Calculations on EuH$_{2}$O$_{7}$P$_{2}$ [C2/c] with r²SCAN yield a calculated minimum direct band gap of 0.67 eV.
Calculations on AcGaO$_{5}$Ti [C2/c] with HSE06 yield a calculated minimum direct band gap of 4.54 eV, a calculated band gap with SOC of 4.47 eV and a calculated lowest direct bandgap including spin-orbit interaction of 4.49 eV.